Simulation summary

With r2SCAN+rVV10, we obtain for the reaction O-H* + Ru(EtCp)(NC4H4) → O-Ru(EtCp)* + pyrrole (Ru(EtCp)(NC4H4) = (ethylcyclopentadienyl)(pyrrolyl)ruthenium) on Cu$_{2}$O(100) with bridging OH at an areal density of 5.6/nm², standing in for copper's native oxide (cell footprint 1.43 nm²) a newly formed Ru-O bond length in the product of 1.97 Å.
Calculations on a free-standing (111) slab, 2.37 nm thick, of elemental silver (Ag) (space group Fm$\bar{3}$m, #225) (10-layer slab at 300 K, current in the [10$\bar{1}$] direction) with RPBE on rescaled r2SCAN geometries (remark: not checked against measurements) yield a width-normalized ballistic conductance of 26.9 G₀/nm, a ballistic conductance normalised to cross-sectional area of 0.857 ×10¹⁵ S/m², a ballistic conductance per unit area relative to bulk of 0.989 and a relative conductivity σ/σ$_{bulk}$ (constant-τ approximation, same τ for both) of 0.962.
With PBEsol + Landauer transport, we obtain for the C11b MoSi2(110) / 4 atomic planes of hcp Ru(0001) / C11b MoSi2(110) junction (listed from the bottom up, matched at 1:3:1 surface cells, strained by up to 2.4%, close-packed rows parallel) (remark: the same calculation in r2SCAN missed its lab check on sharp joins of pure metals; an idealized interface; sensitive to the cell, as the crystal has few channels) an area-specific resistance of 21.3 fΩ m², a 1 − T̄ (T̄ = mean electron transmission probability) of 72.3 % and a G/A (Landauer) of 0.03403 ×10¹⁵ S/m².
Calculations on electron-attachment-induced fragmentation of gaseous Nb(SH) into SH⁻ and a neutral niobium atom with B2GP-PLYP-D3(BJ)//ωB97X-D3(BJ) (remark: not checked against measurements) yield a 0 K thermochemical limit for the reaction of 1.46 eV.
With PBE0-D3(BJ), we obtain for the gas-phase reaction Nb(NtBu)H3 → Nb(NtBu)H2 + H an initial-state Nb-H bond length for the ligand that is lost of 1.780 Å, a total Wiberg-Mayer bond order to the dissociating ligand of 0.89, a relaxed stretching force constant of the bond being broken of 180 N/m, an atoms-in-molecules (AIM) charge on the leaving ligand in the reactant of -0.48 e and an electronic bond dissociation energy without fragment relaxation of 303 kJ mol⁻¹.
With HSE, we obtain for Co-doped 2H-WS$_{2}$ monolayer (free-standing) with Co replacing W and a neighbouring adsorbed H atom (remark: such sites, shapes and spins missed their lab check) a shortest Co–S bond length, charge state -2 of 2.19 Å, a Bader (QTAIM) charge of the Co atom, q = -2 of 0.59 e, a shortest H–S bond length, charge state -2 of 1.35 Å, a h_H above the outer atomic plane (q = -2) of 1.10 Å and a Bader (QTAIM) charge of the H atom, q = -2 of -0.04 e.
With CCSD(T)//ωB97X-D3(BJ), we obtain for cleavage of the MoCl$_{3}$–F bond in gas-phase MoFCl$_{3}$ (remark: not checked against measurements) a BDE at 0 K of 4.58 eV.
Calculations on Ti(CH3)Cp2 adsorbed on Si-terminated C49-TiSi2(021) (axes a < c < b) with rev-vdW-DF2 (remark: some starts fell apart, so it may be short-lived) yield a smallest bond length between C of the adsorbate and Si of the surface of 1.94 Å, a smallest bond length between C of the adsorbate and Ti of the surface of 2.67 Å, a smallest bond length between H of the adsorbate and Ti of the surface of 2.11 Å, a longest Ti-C bond length in the adsorbate of 2.51 Å and a longest carbon-carbon bond length in the adsorbate of 1.43 Å.